Computed values

| Compound | Symmetry | System | Theory | Result |
|---|---|---|---|---|
| Mg5RhZn | P4/mmm | - | TM | ΔH_f -0.08 eV per atom |
| Au3 Cr1 | #139 | - | DFT-PBEsol | polycrystalline P-wave velocity 3.738 km/s; transverse elastic wave velocity in the polycrystal 1.750 km/s; Debye temperature from elastic constants 231.2 K |
| Al3 As8 Ga3 In2 | #156 | - | DFT-HSE06 | theoretical minimum direct band gap 1.158 eV |
| eta-Cu2In | P63/mmc | - | MS-PBEl | electronic DOS in a window of about ±0.2 eV centered on the Fermi energy 0.168 states/eV per atom |
| Ni5Al6 | Immm | - | DFT-r2SCAN | ΔH_f -0.65 eV per atom |
| AsSe2 | R-3m | on the lattice of SbSe2 | HSE06+D3(BJ) | theoretical band gap 0.00 eV |
| HfZr3Mo2Si4 | Imma | - | PET-OMat-S (machine-learned potential) | K_0 159 GPa |
| Sb2Te3 | R-3c | +1% uniaxial strain along [1-100] | DFT-r2SCAN | strain energy E_s -1.285 meV/atom; uniaxial normal stress (compression negative) -0.120 GPa |
| Cd1 Se2 Te3 Zn4 | #12 | under 1.5 GPa | DFT-PBEsol | theoretical band gap 0.00 eV |
| ScSn2TaO6 | Fm-3m | - | TPSS | ΔH_f -2.31 eV per atom |
| TiGaO3 | R3c | - | r2SCAN+SOC | theoretical band gap 0.00 eV |
| Ca8 Pt1 | #225 | - | DFT-r2SCAN | ΔH_f -0.28 eV per atom |